Computed values

AuGa2, (111) film, about 7 Å thick, with Ge for the outermost Ga
functional: PBEsol+SOC
work function φ: 4.52 eV

cobalt nickel silicide (CoNiSi₄) (space group P4/mmm), (1 0 1)-oriented surface, 12.3 Å thick
functional: rVV10
work function φ: 5.03 eV

hafnium titanium silicide (HfTiSi₂) (space group Pmn2₁), (1 0 0)-oriented surface, 3.7 Å thick
functional: PBEsol
work function φ: 4.21 eV

Heusler GaPd₂Li, (1 1 0)-oriented surface, 4.2 Å thick
functional: PBEsol
work function φ: 4.22 eV

titanium aluminum carbide (TiAlC₂) (space group R3̄m), (101̄0)-oriented surface, 4.4 Å thick
functional: PBE
work function φ: 3.75 eV

NbSSe (space group P6₃mc), two-dimensional structure, 1 monolayer
functional: PBE+rVV10L
remark: doubtful
work function φ: 5.63 eV

ZrTe₂ (zirconium(IV) telluride) (space group P3̄m1), two-dimensional structure, 2-layer-thick film
functional: LDA
work function φ: 5.16 eV

LaSbTe (space group P4/nmm), (100) surface, 10.9 Å film
functional: PBE
work function φ: 4.06 eV

MoP2 (space group Cmc21), (010) surface, 11.1 Å film
functional: PBE
work function φ: 4.82 eV

CsCl-type AgLi (space group Pm3̄m), (1 1 0)-oriented surface, 9.0 Å thick
functional: revPBE
work function φ: 3.21 eV

zirconium titanium nitride (ZrTi₅N₆) (space group C2/m), (1 0 0)-oriented surface, 19.2 Å thick
functional: PBEsol
work function φ: 3.04 eV

B27 titanium monosilicide, (0 0 1)-oriented surface, 7.4 Å thick
functional: rev-vdW-DF2
work function φ: 4.29 eV